Within DD-RSH-CAM, interstitial Ag in 3C-SiC in F-43m (remark: this charge state isn't settled) is found to have a distance from the Ag atom to its nearest neighbour, C (charge +2) of 1.99 Å.

Within r2SCAN, a substitutional silver atom (AgC) in diamond (C) (remark: this charge state isn't settled) is found to have a distance from the Ag atom to its nearest neighbour, C (charge +1) of 1.88 Å and a displacement of the Ag atom from the lattice site (charge +1) of 0.05 Å.